* TiSn2S3Se3 (space group #156), (0001)-plane biaxial strain: +2.4%: PET-OMat-S+D3(BJ) (machine-learned potential) strain energy 11.22 meV atom⁻¹, average in-plane stress (tensile positive) 3.087 GPa
* FeNiB2 (space group #26), (001)-plane biaxial strain: +1.5%: DFT (PBEsol) strain energy 5.320 meV atom⁻¹, average in-plane stress (tensile positive) 7.482 GPa
* Al6PAs2Sb3 (space group P3m1), +2.25% biaxial strain in the (0001) plane, other dimensions held: PET-OMat-S (machine-learned potential) strain energy 10.90 meV atom⁻¹, average in-plane stress (tensile positive) 2.820 GPa
* ordered Cd0.5Zn0.5S (space group #115), +2% axial strain along [110] at fixed cross-section: Stillinger-Weber (force field) strain energy 3.072 meV atom⁻¹, stress along the uniaxial loading direction (positive for tension) 2.183 GPa
* SC16 GaAs (space group Pa-3), -3% biaxial strain in the (111) plane: MACE-MPA-0+D3(BJ) (machine-learned potential) strain energy 14.69 meV atom⁻¹, average in-plane stress (tensile positive) -3.803 GPa
* kesterite-type copper zinc tin sulphide, uniaxially strained by +1.5% along [001]: DFT (PBE) strain energy 0.721 meV atom⁻¹, stress along the uniaxial loading direction (positive for tension) 0.756 GPa
* CoIr2 (space group P-3m1), +1% biaxial strain in the (0001) plane: PET-OMat-S (machine-learned potential) strain energy 4.988 meV atom⁻¹, average in-plane stress (tensile positive) 5.832 GPa
* Ti4NbN5 (space group #12), (100)-plane biaxial strain: +2.25%: PET-OMAD-S (machine-learned potential) strain energy 13.18 meV atom⁻¹, average in-plane stress (tensile positive) 9.515 GPa
* HgZnSTe (space group #156), (0001) biaxial strain, ε∥ = +1.5%, ε⊥ = 0: revPBE strain energy 4.441 meV atom⁻¹, average in-plane stress (tensile positive) 1.482 GPa
* W3NbS4Te4 (space group #156), (0001)-plane biaxial strain: +2.4%: r2SCAN+D3(BJ) strain energy 15.34 meV atom⁻¹, average in-plane stress (tensile positive) 4.707 GPa
* LaAl2B (space group #180), uniaxially strained by +2% along [11-20]: PET-OMAD-S (machine-learned potential) strain energy 2.917 meV atom⁻¹, stress along the uniaxial loading direction (positive for tension) 2.508 GPa
* InGaAl2N4 (space group I-42m), +2.25% shear strain between [100] and [001]: PBE+D3(BJ) strain energy 2.567 meV atom⁻¹, shear stress 3.056 GPa
* ordered Si0.5Sn0.5 (space group #51), (001) biaxial strain, ε∥ = -2.4%, ε⊥ = 0: DFT-LDA strain energy 13.97 meV atom⁻¹, average in-plane stress (tensile positive) -3.909 GPa
* cuprite (dicopper oxide), (111)-plane biaxial strain: +1%: DFT (PBE) strain energy 0.358 meV atom⁻¹, average in-plane stress (tensile positive) 0.488 GPa
* MgCdSn2O6 (space group #146), (0001) biaxial strain, ε∥ = +1%, ε⊥ = 0: SevenNet-0+D3(BJ) (machine-learned potential) strain energy 2.894 meV atom⁻¹, average in-plane stress (tensile positive) 3.660 GPa
* 2H-metallic silver, (0001)-plane biaxial strain: -3.6%: EAM (force field) strain energy 32.48 meV atom⁻¹, average in-plane stress (tensile positive) -9.352 GPa
* 2H-copper indium oxide, (0001)-plane biaxial strain: -2.4%: DFT (PBEsol) strain energy 10.62 meV atom⁻¹, average in-plane stress (tensile positive) -4.891 GPa
* Ge4Si3 (space group #160), (0001)-plane biaxial strain: -3.6%: GFN1-xTB (tight binding) strain energy 31.88 meV atom⁻¹, average in-plane stress (tensile positive) -6.290 GPa
* TaW5Mo2 (space group #6), (010)-plane biaxial strain: +2%: MACE-MPA-0 (machine-learned potential) strain energy 19.42 meV atom⁻¹, average in-plane stress (tensile positive) 9.177 GPa
* ordered AlP0.8As0.2 (space group #82), (001)-plane biaxial strain: -1%: PET-OMAD-S (machine-learned potential) strain energy 1.435 meV atom⁻¹, average in-plane stress (tensile positive) -1.133 GPa
* Mg2CdHgTe4 (space group Cm), +2% biaxial strain in the (010) plane, other dimensions held: PET-OMat-S (machine-learned potential) strain energy 6.563 meV atom⁻¹, average in-plane stress (tensile positive) 1.411 GPa
* double perovskite Cs2AgAsCl6 (space group #225), +2.4% axial strain along [001] at fixed cross-section: DFT (PBE) strain energy 1.316 meV atom⁻¹, stress along the uniaxial loading direction (positive for tension) 0.680 GPa
* Hf2Zr3S10, sheet, -2.4% biaxial strain in its plane: PET-MAD-S 1.6 (machine-learned potential) strain energy 12.88 meV atom⁻¹, average in-plane stress (tensile positive) -2.294 N/m
* GaB4N3P2 (space group R3m), +3% biaxial strain in the (0001) plane: DFT (PBEsol) strain energy 23.13 meV atom⁻¹, average in-plane stress (tensile positive) 12.80 GPa